Calculations on Mg2Zn3STe4 in R3m with DFT-PBEsol yield a mean atomic volume of 28.1 Å3/atom.

With DFT-PBEsol, we obtain for Au2Ag3 in R-3m a lowest Γ-point phonon frequency excluding acoustic modes (imaginary reported as negative) of 33.79 cm⁻¹.

With BEEF-vdW, we obtain for Bi2Au2O2SSe in #99 a mean atomic volume of 19.4 Å3/atom.

Calculations on intermetallic MoIr4Al5 in #123 with MACE-MPA-0 (machine-learned potential) yield a bulk modulus of 231 GPa.

With DFT-PBEsol, we obtain for Au2SiS3 in #9 (remark: without LO-TO splitting) a highest-frequency Γ mode without LO–TO splitting of 559 cm⁻¹.

With r2SCAN+rVV10+SOC, we obtain for YInSe2 (yttrium indium selenide) in #160 a formation energy of -1.49 eV per atom.

Calculations on TaSe2 in P-6m2 (-3% biaxial strain in the (0001) plane, other dimensions held) with DFT (r2SCAN) yield a DOS near E_F (about ±0.4 eV) of 0.612 states/eV per atom.

With SevenNet-0 (machine-learned potential), we obtain for CdSn3TeSSe2 in Amm2 a formation energy of -0.40 eV per atom.

With DFT (r2SCAN), we obtain for zinc-blende aluminum phosphide in #216 (under uniaxial strain of +3.6% in the [111] direction, other dimensions fixed) an average nearest-neighbor distance ⟨d_NN⟩ of 2.391 Å, a smallest first-neighbour distance of aluminum of 2.391 Å and a d_max from Al to its first coordination shell of 2.430 Å.

Calculations on intermetallic Ti3RuPd4 in #123 with DFT-PBEsol yield a bulk modulus of 197 GPa.

Calculations on YNi2P2 (yttrium nickel phosphide) in #164 with r2SCAN+rVV10 yield a DOS near E_F (about ±0.2 eV) of 0.678 states/eV per atom.

Calculations on BeTe in F-43m with DFT (r2SCAN) yield a calculated minimum direct band gap of 4.032 eV. When it is measured, the smallest direct gap is 4.1 eV (298 K).

Calculations on SrMoF6 (strontium molybdenum fluoride) in #87 (under uniaxial strain of +1% in the [110] direction) with DFT-PBEsol yield a DOS near E_F (about ±0.2 eV) of 0.963 states/eV per atom, a degree of spin polarisation around E_F of 100 % and a largest on-site spin moment of 1.235 μB.

Calculations on chalcopyrite copper gallium sulfide (+1.5% biaxial strain in (001), no Poisson relaxation) with hybrid DFT (HSE06) yield an average nearest-neighbor distance ⟨d_NN⟩ of 2.321 Å, a smallest first-neighbour distance of sulfur of 2.309 Å and a d_max from S to its first coordination shell of 2.357 Å.

With MACE-MPA-0 (machine-learned potential), we obtain for intermetallic CaYCu4 in #216 a bulk modulus of 70 GPa.

With DFT (LDA), we obtain for CSe2 in C2/c a mean atomic volume of 26.1 Å3/atom.

With r2SCAN+SOC, we obtain for HfTaNb2Ge2 in I4mm a mean atomic volume of 17.6 Å3/atom.

Calculations on Pb3Ge11 in R3m with DFT (r2SCAN) (remark: doubtful; metallic, and in good metals electrons carry most of the heat; the lattice part leaves out scattering by electrons, so may be too high) yield a κ_ph ∥ c at 300 K of 5.093 W/m-K.

Calculations on Zn7CdS5Se3 in #156 with DFT-PBEsol yield a θ_D from the mean sound velocity of 297.7 K.

With GFN1-xTB (tight binding), we obtain for ZrSi4C5 in #82 (remark: doubtful) an average electron effective mass of 3.68 m0.

Calculations on Bi2Se2IBr in #6 (under uniaxial strain of +0.8% in the [001] direction) with r2SCAN+D4 yield an E(ε) − E(0) of 0.205 meV atom⁻¹ and a uniaxial stress (tension positive) of 0.260 GPa.

With hybrid DFT (HSE06), we obtain for GaIn3NSb3 in #160 a formation energy of 0.13 eV per atom.

With PBEsol+D3(BJ), we obtain for KAg2AlF6 in Fm-3m (remark: doubtful: it includes the strain energy of another functional's geometry) a formation energy of -2.15 eV per atom.

With DFT (LDA), we obtain for ordered NbSe1.5Te0.5 in #187 a DOS near E_F (about ±0.4 eV) of 0.808 states/eV per atom.